| Compound | Space group | Theory | Shear modulus [GPa] | Young's modulus [GPa] |
|---|---|---|---|---|
| Rb2In3 | I4/mmm | r²SCAN+rVV10 | 13 | 33 |
| GdPS | Pnma | r2SCAN | 60 | 148 |